Computed values

rev-vdW-DF2 run on clean (10-10) facet of GaN, ordered monolayer of the alcohol C10H5F17O (R-OH → RO* + H*, R = 1H,1H,2H,2H-perfluorodecyl, H* on a surface anion), packing density 2.03 molecules/nm², 1 per supercell (remark: this kind of calculation missed its lab check; such tilts were far too large) finished: polar angle of the tail axis measured from the substrate normal = 63 deg
rev-vdW-DF2 run on bare Au(111), ordered monolayer of the sulfonic acid C8H18O3S (R-SO3H → RSO3* + ½ H2, R = octyl), 3.43 molecules per nm², 1 per cell (remark: this kind of calculation missed its lab check; such tilts were far too large; without the herringbone reconstruction) finished: polar angle of the tail axis measured from the substrate normal = 50 deg
rev-vdW-DF2 run on (0001) face of bare rhenium, ordered monolayer of the carboxylic acid C11H5F17O2 (R-COOH → RCOO* + ½ H2, R = 1H,1H,2H,2H-perfluorodecyl), packing density 3.81 molecules/nm², 1 per supercell (remark: this kind of calculation missed its lab check; such tilts were far too large) finished: polar angle of the tail axis measured from the substrate normal = 31 deg
rev-vdW-DF2 run on bare Rh(111), ordered monolayer of the phosphonic acid C11H26NO3P (R-PO(OH)2 → RPO3H* + ½ H2, R = 11-aminoundecyl), 4.02 molecules per nm², 1 per cell (remark: this kind of calculation missed its lab check; such tilts were far too large) finished: polar angle of the tail axis measured from the substrate normal = 48 deg
rev-vdW-DF2 run on (111) face of bare platinum, ordered monolayer of the thiol C10H5F17S (R-SH → RS* + ½ H2, R = 1H,1H,2H,2H-perfluorodecyl), packing density 3.75 molecules/nm², 1 per supercell (remark: this kind of calculation missed its lab check; such tilts were far too large) finished: polar angle of the tail axis measured from the substrate normal = 10 deg
rev-vdW-DF2 run on clean (100) facet of TiC, ordered monolayer of the phosphonic acid C4H11O3P (R-PO(OH)2 → RPO3H* + ½ H2, R = butyl), packing density 3.57 molecules/nm², 1 per supercell (remark: this kind of calculation missed its lab check; such tilts were far too large) finished: polar angle of the tail axis measured from the substrate normal = 63 deg
rev-vdW-DF2 run on bare tetragonal SrTiO3(001), SrO-ended, ordered monolayer of the phosphonic acid C6H7O3P (R-PO(OH)2 → RPO3H* + H*, R = phenyl, H* on a surface anion), packing density 3.3 molecules/nm², 1 per supercell (remark: this kind of calculation missed its lab check; such tilts were far too large; protons moved, so the layer isn't quite the equation's product) finished: polar angle of the tail axis measured from the substrate normal = 17 deg
rev-vdW-DF2 run on (0001) face of bare titanium, ordered monolayer of the amine C8H19N (R-NH2 → RNH2*, R = octyl), packing density 4.49 molecules/nm², 1 per supercell (remark: this kind of calculation missed its lab check; r2SCAN+rVV10's magnetism here may be an artefact; such tilts were far too large; without spin, though the layer may be magnetic) finished: polar angle of the tail axis measured from the substrate normal = 37 deg
rev-vdW-DF2 run on (0001) face of bare ruthenium, ordered monolayer of C6H6O (R-OH → RO* + ½ H2, R = phenyl), packing density 3.17 molecules/nm², 1 per supercell (remark: this kind of calculation missed its lab check; such tilts were far too large; a ring has leant over, and binds through its carbons) finished: polar angle of the tail axis measured from the substrate normal = 68 deg
rev-vdW-DF2 run on hydroxylated m-ZrO₂ (-111) facet with 4.5 bridging OH groups per nm², ordered monolayer of the silanetriol C10H7F17O3Si (O-H* + R-Si(OH)3 → O-Si(OH)2R* + H2O, R = 1H,1H,2H,2H-perfluorodecyl), packing density 2.25 molecules/nm², 1 per supercell (remark: this kind of calculation missed its lab check; such tilts were far too large; the silanes aren't cross-linked; protons moved, so the layer isn't quite the equation's product; includes a rearrangement of the surface) finished: polar angle of the tail axis measured from the substrate normal = 54 deg
rev-vdW-DF2 run on (100) face of bare copper, ordered monolayer of the carboxylic acid C7H5F9O2 (R-COOH → RCOO* + ½ H2, R = 1H,1H,2H,2H-perfluorohexyl), packing density 3.16 molecules/nm², 1 per supercell (remark: this kind of calculation missed its lab check; such tilts were far too large) finished: polar angle of the tail axis measured from the substrate normal = 49 deg
rev-vdW-DF2 run on clean (110) facet of RuAl, ordered monolayer of the thiol C12H23F3S (R-SH → RS* + ½ H2, R = 12,12,12-trifluorododecyl), packing density 3.99 molecules/nm², 1 per supercell (remark: this kind of calculation missed its lab check; r2SCAN+rVV10's magnetism here may be an artefact; such tilts were far too large) finished: polar angle of the tail axis measured from the substrate normal = 43 deg